Within DFT (r2SCAN), Ga2In4P3As3 [P1] is found to have a cell length a of 4.143 Å, a lattice parameter b of 7.188 Å and a c lattice constant of 10.97 Å.
An Y atom occupying a La lattice site (Y_La) in LaKO2 [R-3m] (site fraction 1/7) was studied in DFT-PBEsol, where its cell length a equals 3.653 Å, its c lattice constant equals 18.53 Å, its average of the 6 shortest interatomic distances from the doping site equals 2.320 Å and its per-atom volume change ΔV/V0 equals -1.939 %.
N substituting for S (next to 1 Hg and 3 Mg) in MgHgS2 [R3m] (under +1.5% of biaxial strain in the (0001) plane ({111} on the underlying cubic axes), 12.5% N) was studied in DFT-PBEsol, where its cell length a equals 4.158 Å, its c lattice constant equals 18.84 Å, its average of the 4 shortest interatomic distances from the doping site equals 2.117 Å and its per-atom volume change ΔV/V0 equals -3.382 %.
Within DFT (r2SCAN), ScInN2 [Pm] is found to have a cell length a of 4.592 Å, a lattice parameter b of 4.591 Å and a c lattice constant of 7.262 Å.
A S atom occupying a P lattice site (S_P) (3-fold site) in Al5BN4P2 [P3m1] (site fraction 1/8) was studied in DFT (LDA), where its cell length a equals 3.151 Å, its c lattice constant equals 16.37 Å, its average of the 3 shortest interatomic distances from the doping site equals 1.998 Å and its per-atom volume change ΔV/V0 equals -0.146 %.
Within PBE+D3(BJ), a Bi atom occupying a Se lattice site (Bi_Se) in Sn3S5Se [P3m1] (site fraction 1/4) is found to have a cell length a of 3.685 Å, a c lattice constant of 17.90 Å, an average of the 3 shortest interatomic distances from the doping site of 3.044 Å and a per-atom volume change ΔV/V0 of 0.953 %.
Within DFT-PBEsol, RbCsO2 [Imm2] is found to have a cell length a of 4.201 Å, a lattice parameter b of 6.191 Å, a c lattice constant of 7.219 Å, a mass per unit volume of 4.428 g/cm^3, an average nearest-neighbour interatomic distance of 2.171 Å and a shortest interatomic distance of 1.498 Å.
A F atom occupying an O lattice site (F_O) (4-fold site) in cubic pyrochlore Ta2Pb2O7 (site fraction 1/28) was studied in DFT-PBE, where its cell length a equals 10.82 Å, its average of the 4 shortest interatomic distances from the doping site equals 2.436 Å and its per-atom volume change ΔV/V0 equals 0.298 %.
Within PBE+D3(BJ), P substituting for Se (site 4 of 8) in NbW2MoSe8 [P3m1] (1 in 24) is found to have a cell length a of 3.316 Å, a c lattice constant of 25.20 Å, an average of the 3 shortest interatomic distances from the doping site of 2.420 Å and a per-atom volume change ΔV/V0 of -0.751 %.
A Bi atom occupying a Te lattice site (Bi_Te) in hexagonal ZnTe [P6_3mc] (site fraction 1/18) was studied in DFT-PBEsol, where its cell length a equals 4.277 Å, its c lattice constant equals 7.069 Å, its average of the 4 shortest interatomic distances from the doping site equals 2.640 Å and its per-atom volume change ΔV/V0 equals 0.307 %.
Within DFT (LDA), ZnMg3O4 [R-3m] is found to have a cell length a of 2.958 Å and a c lattice constant of 57.76 Å.
Within DFT (r2SCAN), KNa3I4 [Pm-3m] is found to have a cell length a of 6.642 Å.